First-principles data

Q: What does r2SCAN give for the tetragonal (P42/nmc) phase of Hf0.5Zr0.5O2 doped with Ca on 6.25% of cation sites, with 3.12% of the O sites vacant for charge compensation (clamped to the polar phase's (001) plane at -2% biaxial strain, in its own lowest orientation, one quasi-random Hf15Zr15Ca2O62 cell) (remark: the same calculation in r2SCAN+rVV10 missed its lab check; the tetragonal cell is distorted, and is tetragonal only on average)?
A: The mean static dielectric constant at fixed strain is 30.1, the zero-frequency relative permittivity along the film normal at constant strain, with the tetrad axis parallel to the normal is 24.9, the lowest principal static dielectric constant at constant strain is 23.9, the intermediate principal clamped static permittivity ε^S is 28.3 and the largest principal static ε_r at constant strain is 38.0.

Task: estimate the r²SCAN+rVV10 with PBEsol's Born charges and ε∞ result for BaTiO3 (perovskite, 8 f.u. cell, 1 Al in place of Ti, 1 F in place of O) (lowest arrangement found, stress-free, space group Cm, pseudocubic axes a ≤ b ≤ c, single domain at 0 K and fixed strain) (remark: this method missed its lab check; functionals disagree over twofold along one direction; the cell is polar, so this may be a frozen ferroelectric's response).
Answer: mean static dielectric constant ε_0 106, ε_a(0) 145, static permittivity ε_b 145 and static k value in the c direction 27.3

Task: estimate the LDA result for perovskite SrTiO3 with 1 Sr vacancy and 1 O vacancy in 8 formula units (lowest arrangement found, stress-free, space group Amm2, pseudocubic axes a ≤ b ≤ c, single domain at 0 K and fixed strain) (remark: the same calculation in r2SCAN+rVV10 missed its lab check; functionals disagree on whether it's polar; the cell is polar, so this may be a frozen ferroelectric's response; omits the quantum motion that keeps real SrTiO3 non-polar).
Answer: mean static dielectric constant ε_0 160, ε_a(0) 84.9, static permittivity ε_b 84.9 and static k value in the c direction 311

Q: What does r2SCAN give for Pca2_1 HfO2:(Y,Sc) with 3.12% Y and 3.12% Sc on the cation sublattice and 1.56% charge-compensating V_O on the O sublattice (stress-free, one quasi-random Hf30YScO63 cell)?
A: The mean static dielectric constant at fixed strain is 21.4, the ε_a at fixed strain (static, long axis) is 19.0, the low-frequency dielectric constant along [010], clamped cell is 23.0 and the static dielectric constant along the polar c axis at fixed strain is 22.3.

Q: What does HSE06 give for tetragonal (P42/nmc) ZrO2 with uncompensated vacancies on 3.12% of the O sites (stress-free, Zr32O62 cell) (remark: the same calculation in r2SCAN+rVV10 missed its lab check)?
A: The mean static dielectric constant at fixed strain is 50.4, the lowest principal static dielectric constant at constant strain is 18.6, the intermediate principal clamped static permittivity ε^S is 65.2 and the largest principal static ε_r at constant strain is 67.4.

Q: What does PBEsol give for rutile-structured TiO2 with 2 magnesium substituted for titanium and 2 missing oxygen atoms per 8 formula units (lowest arrangement found, stress-free, space group P1, the ideal rutile cell's axes a ≤ b, single domain at 0 K and fixed strain) (remark: the same calculation in r2SCAN+rVV10 missed its lab check; the rutile cell is probably only metastable; undoped rutile TiO2 comes out much too soft)?
A: The mean static dielectric constant ε_0 is 24.0, the ε_a(0) is 25.8, the static permittivity ε_b is 26.5 and the static k value in the c direction is 19.6.

Q: What does LDA give for TiO2 in the rutile structure ((110) film at -2% biaxial strain, space group Imma, the ideal rutile cell's axes a ≤ b, single domain at 0 K and fixed strain) (remark: the same calculation in r2SCAN+rVV10 missed its lab check; undoped rutile TiO2 comes out much too soft)?
A: The mean static dielectric constant ε_0 is 110, the static dielectric constant perpendicular to the film is 132, the ε_a(0) is 95.1, the static permittivity ε_b is 95.1 and the static k value in the c direction is 141.

Task: estimate the PBEsol result for ZrO2 (polar orthorhombic Pca2₁) doped with Dy on 18.8% of the cation sublattice and charge-balanced by vacancies on 4.69% of O sites (stress-free, one quasi-random Zr26Dy6O61 cell) (remark: the polar phase is strongly distorted; a more distorted form of the stress-free polar phase is lower).
Answer: mean static dielectric constant at fixed strain 29.8, ε_a at fixed strain (static, long axis) 24.2, low-frequency dielectric constant along [010], clamped cell 28.3 and static dielectric constant along the polar c axis at fixed strain 37.0